Simulation summary

1. MgZnGe2As4 (I-4): r²SCAN+rVV10 atomic volume 23.4 Å3/atom
2. MgP2 (I4122): r2SCAN atomic volume 21.6 Å3/atom
3. TiMnGa2 (P4/mmm, tetragonal): r2SCAN atomic volume 14.9 Å3/atom
4. V8Mo4Cr (C2/m, monoclinic): r2SCAN atomic volume 13.8 Å3/atom
5. GaAl2N3 (Cm, monoclinic): r²SCAN+rVV10 atomic volume 10.7 Å3/atom
6. BaAg2O2 (I41/amd): HSE06 atomic volume 18.9 Å3/atom
7. CaY2BeO5 (Pnma, orthorhombic): r2SCAN atomic volume 11.2 Å3/atom
8. Nd4OS4Cl2 (Cmc2_1, orthorhombic): r²SCAN+rVV10 atomic volume 22.7 Å3/atom